Compound	Method	Remark	Result
non-crystalline Si-Te-Ge (31 at.% Te and 27 at.% Ge, balance Si)	r2SCAN+rVV10	a learned potential made the glass; this method failed its lab check; its conductivities tend to be low	AF thermal conductivity at 600 K 0.193 W m-1 K-1
non-crystalline IGTO (In:Sn:Ga = 64:29:7)	DFT-r2SCAN	a learned potential made the glass	low-frequency dielectric constant 15.654
non-crystalline Se-S-As (33 at.% S and 26 at.% As, balance Se)	r2SCAN+rVV10	a learned potential made the glass; this method failed its lab check; its conductivities tend to be low	AF thermal conductivity at 600 K 0.151 W m-1 K-1
non-crystalline SiN$_{0.515}$ (3.3 g/cm3)	r2SCAN+rVV10	a learned potential made the glass; the glass is under strong stress	pressure in the simulation cell 15.2 GPa
non-crystalline SiZrON (34.3 at.% Si, 5.6 at.% Zr, 20.4 at.% O and 39.6 at.% N)	r2SCAN+rVV10	a learned potential made the glass	Cahill minimum lattice thermal conductivity at 300 K 1.4 W m-1 K-1; κ$_{min}$ (Cahill-Pohl, high-T limit) 1.9 W m-1 K-1; v$_L$ 8.37 km/s; transverse sound velocity v$_t$ 4.70 km/s
non-crystalline hafnium aluminum silicon oxide (Hf$_{0.47}$Al$_{0.33}$Si$_{0.2}$O$_{1.835}$)	r2SCAN+rVV10	a learned potential made the glass	gravimetric density 6.222 g/cm^3; Young's modulus E 133.328 GPa; average coordination number of the cations 5.319; mean bond length ⟨d⟩ 1.949 angstrom; formation energy -3.397 eV atom⁻¹
amorphous Ge23As20In6S51	r2SCAN+rVV10	a learned potential made the glass	optical dielectric constant 7.17; ε$_s$ 12.1
non-crystalline H-Si-N-O (30 at.% Si, 14 at.% N and 10 at.% O, balance H, 1.978 g/cm3)	r2SCAN+rVV10	a learned potential made the glass	pressure in the simulation cell 3.6 GPa